{"formula": "Rb3OCl", "sg": "R-3c", "xc": "r2SCAN", "formation energy per atom [eV per atom]": -1.50}
{"formula": "cadmium thiogallate", "sg": "P-42c", "xc": "r2SCAN", "formation energy per atom [eV per atom]": -0.82}
{"formula": "LaMn6GaSn5", "sg": "R3m", "xc": "r2SCAN", "formation energy per atom [eV per atom]": -0.14}
{"formula": "AlHSe", "sg": "P2_1/m", "xc": "r2SCAN+rVV10", "formation energy per atom [eV per atom]": -0.59}